First-principles data

Compound  Theory  d(Ta–C) of the new bond in the first product [Å]  Mayer bond order of the new Ta-C bond in the first product  Hirshfeld stockholder charge on the first product's tantalum atom [e]  new Zn–O bond length in the second product [Å]  BO_Mayer(Zn–O) of the new bond in product 2  Charge on the zinc centre in the second product by Hirshfeld partitioning [e]
gas-phase formation of Ta(C₂H₅)(CH₃O)₄ and Zn(C₂H₅)(CH₃O) from Ta(CH₃O)₅ and Zn(C₂H₅)₂ via ligand exchange  ωB97X-D3(BJ)  2.15  1.04  0.82  1.78  0.90  0.55